* Cd₃BeTe₄ (P-43m, no. 215): r²SCAN+rVV10 atomic volume 31.2 Å³ per atom